According to GGA-PBEsol, BaSnS2 (space group Pm) has a directional harmonic mean hole mass ⟨1/m_h*⟩⁻¹ of 0.285 m₀, an arithmetic mean of the Voigt and Reuss shear moduli of 22.35 GPa, an E_Hill of 56.92 GPa, a polycrystalline Poisson's ratio ν (Hill average) of 0.273 and a polycrystalline longitudinal elastic wave velocity v_l of 3.823 km/s. At the r²SCAN level, LuNbS3O (space group C2) shows a directional harmonic mean hole mass ⟨1/m_h*⟩⁻¹ of 1.146 m₀ and a highest Gamma-point phonon wavenumber of the calculated cell of 635.4 cm-1. At the TASK level, Rb2SCl4I2 (space group I4/mmm) shows a directional harmonic mean hole mass ⟨1/m_h*⟩⁻¹ of 0.263 m₀. According to r2SCAN+D3(BJ), Mg2AuGaSe4 (space group I-42m) (remark: doubtful) has a directional harmonic mean hole mass ⟨1/m_h*⟩⁻¹ of 0.574 m₀. According to r²SCAN, Sr2WO5 (space group C2/c) has a directional harmonic mean hole mass ⟨1/m_h*⟩⁻¹ of 1.964 m₀. At the GGA-PBEsol level, KScHf2O6 (space group Imm2) shows a directional harmonic mean hole mass ⟨1/m_h*⟩⁻¹ of 1.073 m₀. According to GGA-PBEsol, Ba2AlO3Br (space group P4/nmm) has a directional harmonic mean hole mass ⟨1/m_h*⟩⁻¹ of 1.596 m₀, an arithmetic mean of the Voigt and Reuss shear moduli of 27.62 GPa, an E_Hill of 66.29 GPa, a C11 of 112.5 GPa and a C12 of 69.32 GPa. At the r²SCAN level, YIn2AlN4 (space group Pm) shows a directional harmonic mean hole mass ⟨1/m_h*⟩⁻¹ of 1.494 m₀. At the LDA level, Cd2Mg2S3Se (space group R3m) shows a directional harmonic mean hole mass ⟨1/m_h*⟩⁻¹ of 0.411 m₀. At the GGA-PBEsol level, HgZn3S2Se2 (space group P3m1) shows a directional harmonic mean hole mass ⟨1/m_h*⟩⁻¹ of 0.244 m₀, an arithmetic mean of the Voigt and Reuss shear moduli of 25.39 GPa, an E_Hill of 67.52 GPa, a C11 of 98.97 GPa and a C12 of 50.56 GPa. At the r²SCAN level, In2Ga2SeS3 (space group Pm) shows a directional harmonic mean hole mass ⟨1/m_h*⟩⁻¹ of 0.735 m₀, a highest Gamma-point phonon wavenumber of the calculated cell of 406.7 cm-1 and an energy of mixing ΔE_mix (reference states: InGaS2 and InGaSe2, both in space group P21/m) of 7.176 meV atom⁻¹. At the SG4 level, Ag2HgSiSeTe3 (space group Cm) (remark: doubtful: the gap is so narrow that the bands may be inverted) shows a directional harmonic mean hole mass ⟨1/m_h*⟩⁻¹ of 0.108 m₀. According to GGA-PBEsol, PbCdSe2 (space group P-4m2) (remark: doubtful) has a directional harmonic mean hole mass ⟨1/m_h*⟩⁻¹ of 0.687 m₀. According to GGA-PBEsol, Mg4S2SeTe (space group Pm) has a directional harmonic mean hole mass ⟨1/m_h*⟩⁻¹ of 0.540 m₀, an arithmetic mean of the Voigt and Reuss shear moduli of 14.58 GPa, an E_Hill of 39.72 GPa, a highest Gamma-point phonon wavenumber of the calculated cell of 350.2 cm-1, a polycrystalline Poisson's ratio ν (Hill average) of 0.362 and a polycrystalline longitudinal elastic wave velocity v_l of 4.775 km/s. At the GGA-PBEsol level, ScInN2 (space group Pmma) shows a directional harmonic mean hole mass ⟨1/m_h*⟩⁻¹ of 0.740 m₀, an arithmetic mean of the Voigt and Reuss shear moduli of 58.70 GPa, an E_Hill of 156.6 GPa, a polycrystalline Poisson's ratio ν (Hill average) of 0.334 and a polycrystalline longitudinal elastic wave velocity v_l of 6.486 km/s. According to LDA, Ba2AuP (space group Fm-3m) has a directional harmonic mean hole mass ⟨1/m_h*⟩⁻¹ of 0.243 m₀.